Calculated properties

T-phase (P42/nmc) HfO$_{2}$ (110) film with 3 layers of metal ions and vacuum on both sides, indexed on a 3.6 × 3.6 × 5.2 Å cell, bare
functional: one-shot HSE06 on r2SCAN+rVV10 orbitals and geometries
remark: not checked against measurements; the film left that phase as it relaxed, and what it became depends on the search; the k-mesh can miss a band edge
mean IE of the two faces: 8.37 eV
EA (average of both surfaces): 2.52 eV
calculated bandgap energy (counting any surface states): 5.85 eV